DFT results

r²SCAN gives Cu_Ti in TiSi [Pnma] a Bader charge on Cu of 0.08 e, a local magnetic moment on Cu of 0 Bohr magnetons, a relaxation volume of -0.7 Å³, a closest Cu-Si contact of 2.41 Å and a closest Cu-Ti contact of 3.06 Å. r2SCAN on r2SCAN+rVV10 geometries gives a surface Cu atom (bonded to H and 9 Cu; 0.1 Å above the adsorbate-free surface's top heavy atom; one of 3 alike) beside the adsorbed product of the step BH3 → BH2* + H* on clean (111) surface of copper (coverage = 1.14/nm2) (remark: the product may have lower forms) a Q_Bader of Cu (ground state) of 0.07 e, a QTAIM charge of Cu in the presence of the core hole, including the hole's charge of 0.56 e and an initial-state ΔBE(Cu 2p3/2) range across like atoms (max − min) of 0.09 eV.